## WNi (P4/mmm), -0.8% biaxial strain in the (001) plane
DFT-r2SCAN results
near-Fermi-level density of states (DOS, window half-width ≈ 0.2 eV): 0.863 states/eV per atom
⟨v_F⟩: 4.376 10⁵ m/s
strain energy E_s: 2.262 meV atom⁻¹
mean in-plane stress σ_∥ (positive = tensile): -3.223 GPa

## beta′-CuZn
DFT-PBEsol results
near-Fermi-level density of states (DOS, window half-width ≈ 0.2 eV): 0.245 states/eV per atom
⟨v_F⟩: 13.48 10⁵ m/s

## CaHfAs2 (R-3m), -1% biaxial strain in the (0001) plane
rev-vdW-DF2 results
near-Fermi-level density of states (DOS, window half-width ≈ 0.2 eV): 0.144 states/eV per atom
strain energy E_s: 1.941 meV atom⁻¹
mean in-plane stress σ_∥ (positive = tensile): -1.409 GPa

## Cr2Fe2C (P4/mmm), +1% uniaxial strain along [001]
rev-vdW-DF2 results
remark: doubtful: the average over energy may be far from the value at the Fermi level itself, and can even change the other way
near-Fermi-level density of states (DOS, window half-width ≈ 0.2 eV): 0.910 states/eV per atom

## CoNiAl2 (Cmmm), -0.5% biaxial strain in the (001) plane
DFT-PBEsol results
near-Fermi-level density of states (DOS, window half-width ≈ 0.2 eV): 0.653 states/eV per atom
strain energy E_s: 0.494 meV atom⁻¹
mean in-plane stress σ_∥ (positive = tensile): -1.092 GPa

## CaCu2Ge2 (I4/mmm), on the lattice of CeCu2Ge2
SCAN results
near-Fermi-level density of states (DOS, window half-width ≈ 0.2 eV): 0.286 states/eV per atom

## TiMoS3Se (P3m1), -1.5% uniaxial strain along [11-20]
r²SCAN+rVV10 results
remark: doubtful: the average over energy may be far from the value at the Fermi level itself, and can even change the other way
near-Fermi-level density of states (DOS, window half-width ≈ 0.2 eV): 0.121 states/eV per atom

## Re3B (Cmcm), -2.25% biaxial strain in the (001) plane
DFT-PBE results
near-Fermi-level density of states (DOS, window half-width ≈ 0.2 eV): 0.551 states/eV per atom

## RhCu3 (Cmmm)
DFT-PBE results
near-Fermi-level density of states (DOS, window half-width ≈ 0.2 eV): 0.751 states/eV per atom
⟨v_F⟩: 3.769 10⁵ m/s

## K2WF4Cl2 (P4/mmm)
DFT-r2SCAN results
near-Fermi-level density of states (DOS, window half-width ≈ 0.2 eV): 0.891 states/eV per atom

## CoNiGeSi (Pmn21)
WC results
near-Fermi-level density of states (DOS, window half-width ≈ 0.2 eV): 0.324 states/eV per atom

## PtPd2CoSi4 (Pm)
LAK results
near-Fermi-level density of states (DOS, window half-width ≈ 0.2 eV): 0.223 states/eV per atom

## VNbCO (R3m)
DFT-PBE results
near-Fermi-level density of states (DOS, window half-width ≈ 0.2 eV): 0.455 states/eV per atom
⟨v_F⟩: 4.314 10⁵ m/s

## Ru2GeO (P-6m2)
DFT (LDA) results
near-Fermi-level density of states (DOS, window half-width ≈ 0.2 eV): 1.052 states/eV per atom

## Mn6PbGe (P-6m2)
DFT (LDA) results
near-Fermi-level density of states (DOS, window half-width ≈ 0.2 eV): 1.285 states/eV per atom
spin polarisation near the Fermi level: 49.90 %
largest on-site spin moment: 1.504 Bohr magnetons

## Ga2AlInAsBi3 (Cm)
r²SCAN+SOC results
remark: doubtful
near-Fermi-level density of states (DOS, window half-width ≈ 0.2 eV): 0.052 states/eV per atom